Computed values

bare W(110) surface, HfCl4 adsorbed on a full inhibitor layer of (dimethylamino)dimethyl(3,3,3-trifluoropropyl)silane (bound by SiMe2(C2H4CF3)(NMe2) → SiC6H13NF3* + CH3*; 1.3 per nm²), less one molecule per cell,, simulation cell cross-section 1.48 nm² / rev-vdW-DF2//r²SCAN+rVV10 (remark: not checked against measurements) / molecular adsorption energy (negative if bound): -2.58 eV
bare TiN(100) slab, Mo(CO)6 adsorbed on a full inhibitor layer of (dimethylamino)dimethyl(octyl)silane (bound by SiMe2(nOct)(NMe2) → SiC12H28N* + ½ H2; 1.1 per nm²), simulation cell cross-section 1.78 nm² / r²SCAN+rVV10 (remark: not checked against measurements) / molecular adsorption energy (negative if bound): -1.20 eV
bare Ru(0001) surface, bis(ethylcyclopentadienyl)ruthenium adsorbed on a full inhibitor layer of 1,3-diisopropylimidazol-2-ylidene (bound by IiPr → C9H15N2* + ½ H2; 1.9 per nm²), simulation cell cross-section 1.57 nm² / optB88-vdW//r²SCAN+rVV10 (remark: not checked against measurements) / molecular adsorption energy (negative if bound): -0.89 eV
Cl/Si(100)-(2×1) at one Cl per dimer atom, MoOCl4 adsorbed, simulation cell cross-section 1.18 nm² / rev-vdW-DF2//r²SCAN+rVV10 (remark: not checked against measurements) / molecular adsorption energy (negative if bound): -0.40 eV
α-cristobalite SiO2(101) with 4.9 Si-H per nm², methoxo(methyl)bis(methylcyclopentadienyl)hafnium adsorbed, 1.63 nm² cell / ωB97M-V//r²SCAN+rVV10 (remark: not checked against measurements) / molecular adsorption energy (negative if bound): -0.72 eV
monoclinic HfO2(-111) chlorinated to 2.3 Cl/nm² at terminal sites and 6.9 Cl/nm² at bridging sites, tricarbonyl(2,3-dimethylbutadiene)ruthenium adsorbed, simulation cell cross-section 1.31 nm² / optB88-vdW//r²SCAN+rVV10 (remark: not checked against measurements; includes the strain of a crowded layer) / molecular adsorption energy (negative if bound): -0.75 eV
bare Cu(111) surface, tricarbonyl(trimethylenemethane)ruthenium adsorbed on a full inhibitor layer of 1-hexene (bound by BuCHCH2 → C6H11* + ½ H2; 2.7 per nm²), simulation cell cross-section 1.48 nm² / r²SCAN+rVV10 (remark: not checked against measurements) / molecular adsorption energy (negative if bound): -0.75 eV
Mo(110), with half a layer of O in threefold hollows (2×1), MoCl5 adsorbed on a full inhibitor layer of (dimethylamino)trimethylsilane (bound by SiMe3(NMe2) → SiC3H9* + C2H6N*; 1.1 per nm²), less one molecule per cell,, 1.82 nm² cell / rev-vdW-DF2//r²SCAN+rVV10 (remark: not checked against measurements) / molecular adsorption energy (negative if bound): -2.29 eV